DFT results

1. Ga<sub>5</sub>CoTi (P4/mmm), under 12 GPa: PBE change in volume -8.518 %
2. CdSbAlS<sub>4</sub> (I-4), under 3 GPa: PBEsol change in volume -8.436 %
3. ruthenium, under 4 GPa: PBEsol change in volume -1.108 %
4. ordered MgS<sub>0.5</sub>Te<sub>0.5</sub> (P4/mmm), under 8 GPa: r2SCAN change in volume -9.976 %
5. PtTiSe<sub>2</sub>Te<sub>2</sub> (P-3m1), under 3 GPa: rev-vdW-DF2 change in volume -5.412 %
6. ordered Hg<sub>0.5</sub>Cd<sub>0.5</sub>Se (P3m1), under 4 GPa: PBE change in volume -7.317 %
7. ordered PbZr<sub>0.5</sub>Ti<sub>0.5</sub>O<sub>3</sub> (P4/mmm), under 12 GPa: PBE change in volume -6.265 %
8. α-LiH2N (I-4), at 6 GPa: PBEsol change in volume -14.03 %
9. Co<sub>2</sub>RuSi<sub>6</sub> (P-3m1), under 5 GPa: PBE change in volume -2.591 %
10. Ti<sub>2</sub>CO<sub>2</sub> (I-4m2), under 4 GPa: PBE change in volume -12.89 %
11. Nb<sub>2</sub>Zr<sub>2</sub>HfN<sub>5</sub> (R3m), under 12 GPa: r2SCAN change in volume -3.786 %
12. InScO<sub>3</sub> (R32), under 6 GPa: PBEsol change in volume -3.139 %
13. SnAl<sub>2</sub>MgO<sub>6</sub> (R32), under 8 GPa: r2SCAN change in volume -3.755 %
14. LiBiSn2O6 (R3), at 4 GPa: PBEsol change in volume -3.134 %
15. Ge2InGaTe5 (P3m1), at 3 GPa: rVV10 change in volume -6.784 %
16. SnZrPb<sub>2</sub>O<sub>6</sub> (P4/mmm), under 8 GPa: r2SCAN change in volume -4.167 %
17. Zn2InAl3O8 (R-3m), at 4 GPa: r2SCAN change in volume -2.008 %
18. α-MgH2 (P42/mnm), at 4 GPa: PBE change in volume -6.949 %
19. Co<sub>9</sub>Fe (P-6m2), under 1.5 GPa: PBE change in volume -0.713 %
20. MoReS3Te (P3m1), at 1 GPa: PBE+D3(BJ) change in volume -2.039 %
21. ordered W<sub>0.5</sub>Mo<sub>0.5</sub>S<sub>2</sub> (P-6m2), under 1 GPa: PBE+D3(BJ) change in volume -1.784 %
22. ordered Sn<sub>0.125</sub>Ge<sub>0.25</sub>Si<sub>0.625</sub> (P3m1), under 2 GPa: r2SCAN change in volume -2.362 %
23. Li<sub>2</sub>Br<sub>3</sub> (R-3c), under 2 GPa: PBEsol change in volume -6.770 %
24. Ti<sub>6</sub>ZrN<sub>7</sub> (R-3m), under 20 GPa: PBE change in volume -6.282 %
25. body-centered tetragonal indium, under 8 GPa: PBE change in volume -14.25 %
26. VGaGe<sub>2</sub> (R3m), under 3 GPa: PBE+D3(BJ) change in volume -3.156 %
27. NbTiO<sub>4</sub> (I-4m2), under 5 GPa: PBEsol change in volume -4.454 %
28. Hf<sub>2</sub>InCsO<sub>6</sub> (P4/mmm), under 6 GPa: PBE change in volume -3.717 %
29. CoVB<sub>2</sub> (I-4m2), under 2.5 GPa: PBEsol change in volume -0.814 %
30. Zr<sub>2</sub>InRbO<sub>6</sub> (I-42m), under 6 GPa: PBE change in volume -3.713 %
31. Al<sub>3</sub>NiRu (I4mm), under 7.5 GPa: PBE change in volume -4.191 %
32. palladium ditelluride (P-3m1), under 6 GPa: PBEsol change in volume -6.804 %